When Sc3Sb2Te [C2/m, No. 12] (ordered C2/m structure) is calculated with LAK (remark: doubtful: it includes the strain energy of another functional's geometry), the configurational energy (Immm ordering taken as zero) is -0.306 meV atom⁻¹.